Calculations on a silver(111)/Ti-terminated 211 MAX-type Ti$_{2}$AlC(0001) stack with r2SCAN+rVV10 yield an interface separation energy of 3.39 J/m2, a W$_{ad}$ (capped at 2γ_metal) of 2.48 J/m2, a contact angle of 0 ° and an interfacial spacing d of 2.42 Å.

Calculations on P-1 Mg2V2O7(001) on Fm-3m PbS(110) with r2SCAN+rVV10 yield a work of separation per unit area of 0.37 J/m2, a minimum interfacial distance of 2.59 Å and an interface dipole of 0.23 eV.

With r2SCAN with HSE06 band edges, we obtain for the silicon(110)–indium bismuthide interface (remark: this method failed its lab check) an electron Schottky barrier of 0.70 eV and a hole Schottky barrier of 0.41 eV.

With r2SCAN+rVV10 with HSE06 band edges, we obtain for Cmm2 V2MoO8(010) on P4mm BaTiO3(110) a valence-band offset (V$_{2}$MoO$_{8}$ minus BaTiO$_{3}$) of 0.16 eV and a conduction-band offset (V$_{2}$MoO$_{8}$ minus BaTiO$_{3}$) of -1.18 eV.

Calculations on C2/m Nb$_{6}$C$_{5}$(021) on a Pm-3m lead titanate (100) substrate with r2SCAN+rVV10 yield a minimum interfacial distance of 2.03 Å and an interface dipole of -0.34 eV.

With r2SCAN+rVV10, we obtain for P4$_{1}$2$_{1}$2 Ti$_{5}$Si$_{4}$(001) on an I-42d CuBS$_{2}$(103) substrate a minimum interfacial distance of 2.24 Å and an interface dipole of -0.99 eV.

With r2SCAN+rVV10, we obtain for a thallium(0001)/ζ-Fe2N-type ditungsten carbide (101) stack an interface separation energy of 1.83 J/m2, a W$_{ad}$ (capped at 2γ_metal) of 0.94 J/m2, a contact angle of 0 ° and an interfacial spacing d of 2.24 Å.

Calculations on Fd-3m carbon(110) on a P2$_{1}$/m Zn$_{3}$Mo$_{2}$O$_{9}$(001) substrate with r2SCAN+rVV10 yield a minimum interfacial distance of 1.30 Å.

With r²SCAN, we obtain for phosphorus substituted for germanium or silicon at the interface between SiO$_{2}$ and the Si$_{0.5}$Ge$_{0.5}$(001) substrate (1.62×10¹⁴ per cm²) (remark: includes band bending; an idealized interface; this method failed its lab check) an upward shift of the SiO$_{2}$ band edges relative to those of Si$_{0.5}$Ge$_{0.5}$ caused by the dopant of -0.49 eV.

Calculations on interstitial Cl at the TiC(111)/4H-SiC(0001) interface (3.05×10¹⁴ per cm²) with HSE (remark: a lone dopant may differ; an idealized interface; the same calculation in r2SCAN failed its lab check on Si and Ge) yield an energy difference between an interstitial deep in the 4H-SiC layer and the main interface site, E$_{interstitial}$ − E$_{interface}$ of 5.75 eV, an interstitial site energy at the interface, referenced to the main interface site of 0.00 eV and an interstitial energy in the TiC interior with respect to the main interface site of 0.83 eV.

Calculations on Fm-3m Rh(100) on I41/a AgTcO4(001) with r2SCAN+rVV10 with HSE06 band edges (remark: this method failed a lab check: a barrier's change between two metals on one substrate) yield an electron Schottky barrier of 0.22 eV and a hole Schottky barrier of 2.29 eV.

Calculations on monolayer GeSe on Td-WTe2 with r2SCAN+rVV10 with HSE06 band edges (remark: this method failed a lab check: a barrier's change between two contacts, against spectra) yield an electron Schottky barrier of 1.426 eV and a hole Schottky barrier of 0.444 eV.